Ti2AlN (space group R3m)
functional: r²SCAN
phonon energy at which the cumulative resistivity at 77 K reaches 50% of its total: 29 meV

In4Te3 (space group Pnnm), Te 3d core electrons, reference: NiTe2, in space group 164
functional: r²SCAN
core-electron binding energy (CEBE) measured from the VB top: 572.50 eV
XPS binding energy shift: -0.12 eV
initial-state contribution to the core-level shift: -0.69 eV
screening contribution to ΔE_B: 0.57 eV